[r2SCAN+rVV10] Cu(111) slab, initially bare, with O surface coverage of 13.7 atoms per square nanometre, 0.66 nm² cell (remark: a rebuilt layer, which a real surface needn't reach; from a provisional projection): average O-Cu ICOHP for added O bonded to 4 Cu (at least one of them more than 0.6 Å above the O) = -2.28 eV, mean oxygen–copper bond order from ICOBI for added oxygen that is 4-fold coordinated by copper and sits over 0.6 Å below at least one of those atoms = 0.27